{"compound": "Cu2MoTi3", "space_group": "P4/mmm", "method": "PET-OMAD-S (machine-learned potential)", "formation energy [eV per atom]": -0.10}
{"compound": "Sc6Cd5Si", "space_group": "Cmmm", "method": "DFT (LDA)", "remark": "doubtful: it includes the strain energy of another functional's geometry", "formation energy [eV per atom]": -0.43}
{"compound": "Nb8Ta3", "space_group": "C2/m", "method": "DFT-r2SCAN", "formation energy [eV per atom]": 0.00}
{"compound": "Rh6Co2Ru", "space_group": "Immm", "method": "TM", "remark": "doubtful: it includes the strain energy of another functional's geometry", "formation energy [eV per atom]": 0.09}
{"compound": "Ga6Al2P5Sb3", "space_group": "R3m", "method": "PET-OMAD-S (machine-learned potential)", "formation energy [eV per atom]": -0.23}
{"compound": "Ru6WTi4Ta", "space_group": "Imm2", "method": "DFT-r2SCAN", "formation energy [eV per atom]": -0.58}
{"compound": "zinc telluride", "space_group": "P63mc", "method": "DFT (LDA)", "remark": "doubtful: it includes the strain energy of another functional's geometry", "formation energy [eV per atom]": -0.41, "experiment": "ZnTe (F-43m): formation enthalpy -0.6182 eV/atom (298 K)"}
{"compound": "Pt10MoTa5", "space_group": "Immm", "method": "DFT-r2SCAN", "formation energy [eV per atom]": -0.62}